## TlInS2 (Fd-3m), compare: structure
BEEF-vdW against the same structure results
BEEF-vdW excess energy over the more stable structure reported for the trial: 63 meV per atom

## Mn3AlO6 (manganese aluminum oxide) (#33)
DFT (r2SCAN) results
average volume per atom: 10.3 A^3/atom

## Li-Co-Ni-Ga compound Li3CoNiGa3 (#160), no spin
DFT (r2SCAN) results
average volume per atom: 12.4 A^3/atom

## YFe2O4 (yttrium iron oxide) (#166)
r2SCAN+U results
density ρ: 4.97 g/cm³
energy above the lowest-energy combination of other phases: 62 meV per atom
density of states at the Fermi level: 0.16 per eV per atom

## Sr-Cu-Bi compound SrCuBi (#194)
DFT (r2SCAN) results
bulk modulus K: 46 GPa

## quadruple perovskite LaCu3Mn4O12
DFT (r2SCAN) results
average volume per atom: 9.7 A^3/atom

## ScPaF8 (scandium protactinium fluoride) (#221)
hybrid DFT (HSE06) results
calculated direct gap Eg^dir: 5.89 eV

## Ba-Tc-Bi compound BaTc2Bi2 (#139)
r2SCAN+rVV10 results
net magnetization: 0.00 μB per atom

## MgNiO2 (magnesium nickel oxide) (#123)
r2SCAN+U results
calculated direct gap Eg^dir: 3.95 eV

## BaBeSi2O6 (#4)
DFT (r2SCAN) results
average volume per atom: 12.2 A^3/atom

## Tm-Mg-Zn compound TmMgZn (#189)
DFT (PBE) results
density ρ: 6.48 g/cm³
density of states at the Fermi level: 0.68 per eV per atom

## Cu2ZnTcO6 (Cmmm)
DFT (r2SCAN) results
largest atom-resolved magnetic moment: 1.28 μ_B
net magnetization: 0.11 T
abs(P(EF)): 96 %
energy gain of the FM state over the most stable alternative spin configuration: -46 meV per magnetic atom

## PbSnS2 (lead tin sulfide) (#31)
hybrid DFT (HSE06) results
calculated band gap: 1.58 eV
expt.: PbSnS2 (Pnma): optical gap = 1.05 eV

## Rh-Pt compound Rh2Pt (#193)
DFT (PBEsol) results
average volume per atom: 14.0 A^3/atom

## KMgBe3F9 (potassium magnesium beryllium fluoride) (#146)
DFT (r2SCAN) results
largest e33 over all crystal orientations: 0.10 C/m2
maximum longitudinal piezoelectric coefficient d33: 2.1 pC/N
maximum piezoelectric voltage constant g33: 58.3 mV m/N
highest piezoelectric charge constant in shear: 3.6 pC/N
hydrostatic piezoelectric charge coefficient: 0.7 pC/N
max. k_t²: 0.5 %

## Mn4FeCr3F20 (manganese iron chromium fluoride) (#2)
r2SCAN+U results
largest atom-resolved magnetic moment: 4.16 μ_B
net magnetization: 0.26 T
energy gain of the FM state over the most stable alternative spin configuration: -22 meV per magnetic atom

## SrRhAs (strontium rhodium arsenide) (#198)
DFT (r2SCAN) results
density ρ: 6.34 g/cm³
cohesive energy per atom: 4.37 eV atom⁻¹
density of states at the Fermi level: 0.23 per eV per atom

## Gd-Os-Ir compound Gd2OsIr3 (#166)
DFT (r2SCAN) results
largest atom-resolved magnetic moment: 7.12 μ_B
net magnetization: 1.42 T
abs(P(EF)): 13 %

## Cs2LaBiS4 (cesium lanthanum bismuth sulfide) (#166)
r2SCAN+rVV10 results
density ρ: 4.93 g/cm³
energy above the lowest-energy combination of other phases: 5 meV per atom
cohesive energy per atom: 4.14 eV atom⁻¹

## Co-Ni-Pt compound CoNi3Pt4 (#166)
DFT (r2SCAN) results
net magnetization: 0.70 μB per atom

## MgNiPt2O6 (magnesium nickel platinum oxide) (#65)
r2SCAN+U results
calculated band gap: 1.53 eV

## LiAuO2 (I4122)
DFT (r2SCAN) results
heat of formation: -1.01 eV atom⁻¹

## α-LiGaO2
DFT (r2SCAN) results
heat of formation: -2.18 eV atom⁻¹

## Mg5CdS6 (P31m)
r2SCANh results
calculated direct gap Eg^dir: 4.22 eV
density ρ: 2.56 g/cm³
energy above the lowest-energy combination of other phases: 20 meV per atom

## NbPtSi (niobium platinum silicide) (#62)
DFT (PBE) results
net magnetization: 0.00 μB per atom

## Hf2ZrBeN (hafnium zirconium beryllium nitride) (#63)
DFT (r2SCAN) results
bulk modulus K: 152 GPa

## SrV2O5 (Pmmn)
r2SCAN+U results
largest atom-resolved magnetic moment: 0.71 μ_B
net magnetization: 0.00 T
energy gain of the FM state over the most stable alternative spin configuration: -16 meV per magnetic atom

## Lu2TaO4(AsO4) (#13)
DFT (r2SCAN) results
heat of formation: -3.03 eV atom⁻¹

## Si3O5(OH)2 (#5)
r2SCAN+rVV10 results
remark: without LO-TO splitting
highest phonon wavenumber at q = 0 (without LO–TO splitting): 3347 cm-1

## Na7LiTe (sodium lithium telluride) (#129)
DFT (PBE) results
density ρ: 1.60 g/cm³
energy above the lowest-energy combination of other phases: 25 meV per atom
cohesive energy per atom: 1.60 eV atom⁻¹
density of states at the Fermi level: 0.35 per eV per atom

## GdZrTeI5 (#1)
DFT (r2SCAN) results
net magnetization: 0.88 μB per atom

## GdThSi4 (gadolinium thorium silicide) (#191)
DFT (r2SCAN) results
bulk modulus K: 100 GPa